DFT results

formula & space group & system & method & remark & result \\
\hline
surface-hydroxylated m-HfO$_2$(001) (7.6 OH_br/nm²) & - & surface O atom (bonded to H and 2 Hf, and to Ta of the adsorbate; donating an H bond to O; 0.5 Å below the adsorbate-free surface's top heavy atom) beside the adsorbed product of the step O-H* + Ta(NMe2)5 → O-Ta(NMe2)4* + HNMe2, adsorbed at an areal density of 0.95/nm² & r2SCAN+rVV10 & the product may have lower forms & internuclear distance of the oxygen-hydrogen bond 0.97 Å; shortest O–Hf bond 2.21 Å; longest O-Hf bond distance 2.25 Å; interatomic distance of the O-Ta bond (substrate to adsorbate) 2.37 Å; H-bond distance between its own H and the accepting O atom 1.95 Å \\
Lu$_2$Au$_2$In & P4/mbm & (111) surface orientation, in-plane transport direction orthogonal to [10-1], no grain boundaries, purely diffuse surface scattering & RPBE + a Boltzmann size-effect model & not checked against measurements; its bulk resistivity comes from a calculation that missed its lab check; the phonons aren't converged; the lattice has imaginary phonons at 295 K in one or more functionals & 295 K resistivity of a square nanowire, 5 nm × 5 nm cross-section 98.2 uOhm cm; 295 K resistivity of a square nanowire, 10 nm × 10 nm cross-section 73.2 uOhm cm; 295 K resistivity of a square nanowire, 20 nm × 20 nm cross-section 61.5 uOhm cm \\